CrAs in P6₃/mmc, #194 was studied in PBE, where its mean density of states in a window of roughly ±0.2 eV centred on EF equals 0.591 states/eV per atom, its average Fermi velocity equals 4.305 10⁵ m/s, its spin polarization near the Fermi level equals 29.50 % and its largest local spin magnetic moment μ_spin equals 2.512 μ_B. As measured, CrAs (MnP type) has an ordered moment of 1.7 μB (for Cr, double-helix order). Ta₃V₃Sb₂ in Pmm2, #25 was studied in r²SCAN (remark: doubtful), where its mean density of states in a window of roughly ±0.2 eV centred on EF equals 0.416 states/eV per atom. Zr₂CN in P4/mmm, #123 was studied in PBEsol+SOC, where its mean density of states in a window of roughly ±0.2 eV centred on EF equals 0.253 states/eV per atom and its average Fermi velocity equals 8.015 10⁵ m/s. hexagonal V₂N (under uniaxial strain of -1% in the [11-20] direction) was studied in revPBE, where its mean density of states in a window of roughly ±0.2 eV centred on EF equals 0.534 states/eV per atom. Within LDA, a 2D form of HfTaSn₂S₈ (ε_biax = +1.5% in plane) is found to have a mean density of states in a window of roughly ±0.2 eV centred on EF of 0.146 states/eV per atom, a strain energy Es of 4.772 meV per atom and an average in-plane stress (tensile positive) of 1.297 N/m. Within PBEsol, HfVN2 in Imm2 (on the lattice of NbVN2) is found to have a mean density of states in a window of roughly ±0.2 eV centred on EF of 0.614 states/eV per atom, an average Fermi velocity of 2.192 10⁵ m/s, a spin polarization near the Fermi level of -7.19 % and a largest local spin magnetic moment μ_spin of 0.249 μ_B. Within LAK, AuYO₂ in P3m1, #156 is found to have a mean density of states in a window of roughly ±0.2 eV centred on EF of 0.229 states/eV per atom and an average Fermi velocity of 3.710 10⁵ m/s. Within PBEsol, CuZr in Pm-3m, #221 (under uniaxial strain of +1% in the [110] direction) is found to have a mean density of states in a window of roughly ±0.2 eV centred on EF of 1.343 states/eV per atom, an average Fermi velocity of 3.058 10⁵ m/s, a strain energy Es of 0.176 meV per atom and a uniaxial stress (tension positive) of 0.621 GPa. Within AM05, TlMnLaMoO₆ in F-43m, #216 (keeping the TlMgLaMoO₆ lattice) is found to have a mean density of states in a window of roughly ±0.2 eV centred on EF of 0.356 states/eV per atom, a spin polarization near the Fermi level of 5.34 % and a largest local spin magnetic moment μ_spin of 3.661 μ_B. Within PBE, Hf₂Ti₃CN₄ in R3m, #160 (biaxially strained by -2% in the (0001) plane) is found to have a mean density of states in a window of roughly ±0.2 eV centred on EF of 0.354 states/eV per atom, a strain energy Es of 13.75 meV per atom and a mean in-plane stress σ∥ (positive = tensile) of -10.55 GPa. Within LAK, La₃Hg in I4/mmm, #139 is found to have a mean density of states in a window of roughly ±0.2 eV centred on EF of 1.280 states/eV per atom and an average Fermi velocity of 3.218 10⁵ m/s. ReTe2 in P63/mmc was studied in PBEsol, where its mean density of states in a window of roughly ±0.2 eV centred on EF equals 0.872 states/eV per atom. RbCuAlN₂ in P-4m2, #115 (biaxially strained by +1.5% in the (001) plane) was studied in r²SCAN, where its mean density of states in a window of roughly ±0.2 eV centred on EF equals 0.607 states/eV per atom. HfTiPtSe₆ in P3m1, #156 (biaxially strained by +4.5% in the (0001) plane) was studied in vdW-DF (remark: doubtful), where its mean density of states in a window of roughly ±0.2 eV centred on EF equals 0.241 states/eV per atom. A sheet of TaNbS2Se2 (-0.8% biaxial strain in its plane) was studied in AM05, where its mean density of states in a window of roughly ±0.2 eV centred on EF equals 0.524 states/eV per atom, its strain energy Es equals 1.590 meV per atom and its average in-plane stress (tensile positive) equals -0.873 N/m. Within PBEsol, Mn4HgPb in P-6m2 (+2.4% biaxial strain in the (10-10) plane, other dimensions held) is found to have a mean density of states in a window of roughly ±0.2 eV centred on EF of 0.907 states/eV per atom, a spin polarization near the Fermi level of 14.14 %, a largest local spin magnetic moment μ_spin of 3.538 μ_B and a mean in-plane stress σ∥ (positive = tensile) of 4.185 GPa. Within LDA, Sb₂RuCoO₆ in P4mm, #99 (under 4 GPa pressure) is found to have a mean density of states in a window of roughly ±0.2 eV centred on EF of 0.576 states/eV per atom. Sn2AsI in Pmc21 was studied in rev-vdW-DF2, where its mean density of states in a window of roughly ±0.2 eV centred on EF equals 0.201 states/eV per atom. Ti in Im-3m was studied in LDA, where its mean density of states in a window of roughly ±0.2 eV centred on EF equals 2.003 states/eV per atom, its average Fermi velocity equals 3.275 10⁵ m/s and its total energy relative to the hexagonal close-packed (A3) phase equals 85.58 meV per atom. Within r²SCAN, RuNiGe₂ in P4/mmm, #123 is found to have a mean density of states in a window of roughly ±0.2 eV centred on EF of 0.466 states/eV per atom and an average Fermi velocity of 4.549 10⁵ m/s. Sr₂ZrRuO₆ in C2/m, #12 was studied in PBE, where its mean density of states in a window of roughly ±0.2 eV centred on EF equals 0.260 states/eV per atom, its spin polarization near the Fermi level equals -98.21 % and its largest local spin magnetic moment μ_spin equals 1.410 μ_B. Within PBE, Na2Ni2CS in P4mm is found to have a mean density of states in a window of roughly ±0.2 eV centred on EF of 0.439 states/eV per atom. Heusler MnFe₂Si (under uniaxial strain of +1% in the [111] direction) was studied in PBEsol, where its mean density of states in a window of roughly ±0.2 eV centred on EF equals 0.997 states/eV per atom, its average Fermi velocity equals 1.335 10⁵ m/s, its spin polarization near the Fermi level equals 98.01 %, its largest local spin magnetic moment μ_spin equals 2.412 μ_B, its strain energy Es equals 1.441 meV per atom and its uniaxial stress (tension positive) equals 4.343 GPa. Within WC, a 2D form of MoReSe₄ (uniaxial ε = +1.5% along the shortest lattice translation) is found to have a mean density of states in a window of roughly ±0.2 eV centred on EF of 0.531 states/eV per atom.